a mean-field microkinetic model on optB88-vdW//rev-vdW-DF2 (worse than guessing on published processes) run on thermal ALD of W on W(110) from WF6, then SiH4, doses: 10 Pa for 2 s then 100 Pa for 10 s, with 5 s purges (remark: this model missed its lab check; some by-products' volatility is assumed; self-limited growth) finished: net W growth per cycle (200 °C) = 11 atoms/nm², net W growth per cycle (300 °C) = 11 atoms/nm², net W growth per cycle (400 °C) = 11 atoms/nm²